DFT results

When a slab cut parallel to the (001) plane of Sc-Zr compound ScZr8 (thickness of about 9 Å, with substitution of the outermost Sc by Lu) is calculated with DFT-HSE06, the computed VBM–CBM gap is 0.00 eV.
When Ag_Pt (site 4 of 4) in Hf-Mn-Pt compound HfMn2Pt9 in P4/mmm (doped with 2.78% silver) is calculated with DFT-r2SCAN, the a-axis length is 3.953 Å, the unit-cell edge length c is 11.81 Å, the ⟨d⟩ from the doped site to its 12 NNs is 2.818 Å and the relative change in volume per atom is 0.278 %.
We ran HISS on VRuTe3 in R-3 (remark: doubtful) and found that its average volume per atom is 24.0 A^3/atom.
When As substituting for Ge (site 1 of 6) in Ge11Si in C2 (1 in 44) is calculated with rev-vdW-DF2, the computed E_gap (HOMO-LUMO) is 0.000 eV.
When neutral V_Ga (site 2 of 8) in ordered GaSe0.375S0.625 in P1 (supercell size: 32 atoms, reference: pure elements) is calculated with PET-OMat-S (machine-learned potential) (remark: doubtful: it includes the strain energy of another functional's geometry), the E_form is 1.85 eV.
We ran PBE0 on Au_Cu in RaCuB2O5 in C2 (1 in every 6 substituted) (remark: doubtful) and found that its computed max. energy gap near E_F is 3.084 eV.
We ran rSCAN on PtPdSi2 (platinum palladium silicide) in P2_1/m (ε_biaxial = -2%, strain plane (100) in the ordered-cell basis) and found that its density of states N(E) averaged over approximately E_F ± 0.4 eV is 0.236 states/eV per atom.
We ran r2SCAN+rVV10 on hafnium disulfide in R-3m and found that its direction-averaged hole mass m_h (harmonic mean) is 0.764 m0.
We ran DFT-PBEsol on La3PAs2 in Immm and found that its lowest optical-branch frequency at the BZ center (negative for an imaginary mode) is 95.18 1/cm.
We ran DFT-PBEsol on Ag substituting for Zn in Mg2CdZnO4 in P-4m2 (1 in 8) and found that its total spin magnetic moment of the cell is 1 Bohr magnetons and its maximum site-projected spin moment is 0.326 Bohr magnetons.
When a neutral Al vacancy in Co3AlSi5 in P-1 (36-atom cell) is calculated with DFT-HSE06, the density of states N(E) averaged over approximately E_F ± 0.4 eV is 0.350 states/eV per atom.
When I_Te in CuSbTe in P2_13 (1 in every 8 substituted) is calculated with r2SCAN+SOC (remark: doubtful: it includes the strain energy of another functional's geometry), the ΔE_sub is 0.36 eV.